{"formula": "GdGaCl", "sg": "R-3m", "case": "temperature: 300", "xc": "Boltzmann equation in r²SCAN+rVV10", "average relative linewidth ⟨Γ/ω⟩ at 300 K from the r2SCAN phonon Boltzmann equation [%]": 1.00, "off-diagonal share of the lattice thermal conductivity at 300 K from r2SCAN Boltzmann transport [%]": 1.03}
{"formula": "Hg2CdTe3", "sg": "Cc, no. 9", "xc": "Boltzmann equation in r²SCAN+rVV10", "average relative linewidth ⟨Γ/ω⟩ at 300 K from the r2SCAN phonon Boltzmann equation [%]": 6.49}
{"formula": "Hg3BeS4", "sg": "I-42m", "xc": "Boltzmann equation in r²SCAN+rVV10", "average relative linewidth ⟨Γ/ω⟩ at 300 K from the r2SCAN phonon Boltzmann equation [%]": 8.10}
{"formula": "rubidium selenate", "sg": "Pnma, no. 62", "xc": "Boltzmann equation in r²SCAN", "average relative linewidth ⟨Γ/ω⟩ at 300 K from the r2SCAN phonon Boltzmann equation [%]": 26.70}
{"formula": "BaW2O6", "sg": "Cmcm, no. 63", "case": "temperature: 300", "xc": "Boltzmann equation in r²SCAN", "average relative linewidth ⟨Γ/ω⟩ at 300 K from the r2SCAN phonon Boltzmann equation [%]": 1.12, "off-diagonal share of the lattice thermal conductivity at 300 K from r2SCAN Boltzmann transport [%]": 3.00}
{"formula": "In8SbAs7", "sg": "F-43m", "xc": "Boltzmann equation in r²SCAN", "average relative linewidth ⟨Γ/ω⟩ at 300 K from the r2SCAN phonon Boltzmann equation [%]": 1.06}
{"formula": "Ag2MgGeO4", "sg": "I-4, no. 82", "xc": "Boltzmann equation in r²SCAN", "average relative linewidth ⟨Γ/ω⟩ at 300 K from the r2SCAN phonon Boltzmann equation [%]": 11.15}
{"formula": "La3Cu3Sb4", "sg": "I-43d, no. 220", "xc": "Boltzmann equation in r²SCAN", "average relative linewidth ⟨Γ/ω⟩ at 300 K from the r2SCAN phonon Boltzmann equation [%]": 1.07}